First-principles data

## spinel nickel germanate, biaxially strained by -2% in the (001) plane
r2SCAN+rVV10 results
maximum spin magnetic moment on a single atom: 1.669 μ_B
E(ε) − E(0): 8.509 meV per atom
mean biaxial stress (tension positive): -7.117 GPa
lab value: unstrained Ni2GeO4 (spinel, Fd-3m): ordered moment = 2.2 μB (for Ni, neutron diffraction)

## Li<sub>2</sub>PbSe<sub>2</sub> (lithium lead selenide) (P-3m1)
r2SCAN results
ΔE<sub>f</sub>: -1.12 eV/atom